We ran HSEsol on erbium on the strontium site (Er_{Sr}) in tetragonal SrCuO2 (1 of 8 replaced) and found that its cell spin magnetic moment is 6 μB and its maximum local spin moment is 2.966 μB.
We ran PBEsol+DMFT on A15 Cr3Rh and found that its largest long-lived d-shell local moment in the paramagnetic state is 0.524 μB and its largest instantaneous d-shell moment m_inst is 2.095 μB.
We ran HSE06 on the (110) surface of Ag2HgGeSe2Te2 (Fmm2) (9.2 Å film) (remark: doubtful: it includes the strain energy of another functional's geometry) and found that its surface energy is 0.23 J/m^2.
We ran HISS on chlorine on the iodine site (Cl_{I}) in triclinic CsGeBrI2 (P1) (1 of 14 replaced) and found that its calculated widest band gap in the vicinity of the Fermi level is 1.879 eV and its calculated energy gap between occupied and unoccupied states is 1.879 eV.
When As substituting for Sn in Sr2SnO4 (P42/ncm) (1 in 4) is calculated with r2SCAN (remark: doubtful), the cell spin magnetic moment is 0.111 μB and the maximum local spin moment is 0.023 μB.
We ran PBEsol on lead on the antimony site (Pb_{Sb}) (next to 2 Se and 4 Te) in monoclinic Ge2Sb2SeTe4 (Cm) (1 of 8 replaced) (remark: doubtful) and found that its substitution energy E_sub is -0.27 eV.
When a trigonal LiBaInCl6(11-20) slab (P312) (t_film = 9.9 Å) is calculated with HSE06, the surface energy is 0.23 J/m^2.
We ran PBEsol on a tetragonal Ti5ZnSb2(1 0 1) slab (I4/mcm) (t_film = 11.4 Å) and found that its density of states within about 0.2 eV of the Fermi energy is 1.099 states/eV per atom.
We ran rev-vdW-DF2 on orthorhombic LaBiO2IBr (Imm2) and found that its onset of the high-absorption region (α ≥ 10/μm) is 3.097 eV, its reflectivity at 589 nm is 23.18 %, its real part of the complex refractive index at 589 nm is 2.857, its k at 589 nm is 0.009, its real part of the complex refractive index at 193 nm is 1.680 and its k at 193 nm is 1.421.
We ran HSE06 on orthorhombic SrAuIn (Pnma) and found that its calculated energy band gap is 0.00 eV.
When hafnium on the yttrium site (Hf_{Y}) in tetragonal MgY2Sn9 (P4/mmm) (1 of 4 replaced) is calculated with HISS, the density of states within about 0.4 eV of the Fermi energy is 0.381 states/eV per atom.
We ran PBEsol on W3Pt (Pm-3n) and found that its density of states within about 0.4 eV of the Fermi energy is 0.879 states/eV per atom.
We ran HSE06 on a neutral magnesium-on-aluminum antisite (Mg_{Al}) in trigonal Mg3Y3Pt2Al (P31m) (54-site supercell, all Δμ = 0 relative to the elemental phases) (remark: doubtful: it includes the strain energy of another functional's geometry) and found that its ΔEf is 0.79 eV.
We ran r2SCAN on a neutral missing arsenic atom (V_{As}) (site 2 of 2) in orthorhombic ordered In0.5Ga0.5As (C222) (24-atom supercell) and found that its mean outward NN displacement Δr around the defect is -0.094 Å and its maximum host-atom displacement Δr_max is 0.524 Å.
We ran HISS on monoclinic FrAg2CuSe2 (C2/m) and found that its calculated widest band gap in the vicinity of the Fermi level is 3.052 eV and its calculated energy gap between occupied and unoccupied states is 3.052 eV.
When the (110) surface of TaRhAl2 (P4/mmm) (8.3 Å film) is calculated with r2SCAN, the vacuum work function is 4.41 eV.
When a neutral missing tellurium atom (V_{Te}) (next to 4 Sr and 2 Y) in tetragonal Sr4YTe5 (I4/m) (30-atom supercell) is calculated with r2SCAN, the mean outward NN displacement Δr around the defect is -0.011 Å and the maximum host-atom displacement Δr_max is 0.197 Å.
When an orthorhombic KScRu2O6(1 0 0) slab (Imm2) (t_film = 8.4 Å) is calculated with PBEsol, the magnetic moment per atom is 0.11 μ_B/atom.
When a neutral missing magnesium atom (V_{Mg}) (6-fold site) in hexagonal BaMg2 (P63/mmc) (36-atom supercell) is calculated with HSEsol, the density of states within about 0.4 eV of the Fermi energy is 0.709 states/eV per atom.
We ran MACE-MPA-0 (machine-learned potential) on P substituting for Se (site 2 of 2) in Ge3Se2Te (P3m1) (1 in 8) (remark: doubtful: it includes the strain energy of another functional's geometry) and found that its substitution energy E_sub is 0.88 eV.
We ran LDA on a neutral S-on-Te antisite (site 1 of 2) in Ag2Ga2STe3 (C2) (32-atom cell, from the pure elements) (remark: doubtful: it includes the strain energy of another functional's geometry) and found that its ΔEf is -0.05 eV.
We ran PBEsol on a neutral aluminum-on-magnesium antisite (Al_{Mg}) in tetragonal MgGa2Al2 (I4/mmm) (45-site supercell, all Δμ = 0 relative to the elemental phases) and found that its ΔEf is 0.95 eV.
When ruthenium on the copper site (Ru_{Cu}) (site 1 of 3) in triclinic Cu2C3S3 (P-1) (1 of 8 replaced) is calculated with HSE06 (remark: doubtful: the cells may be in different spin or electronic states, so their differences needn't come from the stated change), the density of states within about 0.4 eV of the Fermi energy is 0.073 states/eV per atom.
We ran r2SCAN on cadmium on the aluminum site (Cd_{Al}) (8-fold site) in tetragonal ScCu4ZnAl2 (P4/mmm) (1 of 8 replaced) and found that its density of states within about 0.4 eV of the Fermi energy is 0.351 states/eV per atom.
We ran PBEsol on a neutral ruthenium-on-arsenic antisite (Ru_{As}) in monoclinic RuAsP (P2/m) (24-atom supercell) and found that its calculated energy gap between occupied and unoccupied states is 0.000 eV.
We ran HSE06+D3(BJ) on monoclinic Zr2NbSe6 (C2/m) and found that its calculated energy band gap is 0.00 eV.
When monoclinic In3GaTe2Se2 (Pm) is calculated with rVV10, the minimum optical phonon frequency ω_min at the Γ point (imaginary modes negative) is 35.80 cm^-1.
When a rhombohedral Mo4C3(11-20) slab (R3m) (t_film = 7.5 Å) is calculated with HSE12, the density of states within about 0.2 eV of the Fermi energy is 0.296 states/eV per atom.
When an orthorhombic LaYPt2(0 1 0) slab (Amm2) (t_film = 3.8 Å) is calculated with r2SCAN+D3(BJ)-ATM, the surface energy is 1.25 J/m^2.
When tantalum on the niobium site (Ta_{Nb}) in rhombohedral ZrNb3O6 (R-3) (1 of 12 replaced) is calculated with HSE06, the calculated widest band gap in the vicinity of the Fermi level is 1.930 eV and the calculated energy gap between occupied and unoccupied states is 1.930 eV.
We ran LDA on a half-Heusler LiGaSi(1 1 0) slab (t_film = 16.4 Å) and found that its surface energy is 1.10 J/m^2.
We ran PBEsol on trigonal MgCd2S2Te (P3m1) (remark: doubtful: the gap is so narrow that the bands may be crossed or inverted) and found that its calculated energy band gap is 0.14 eV.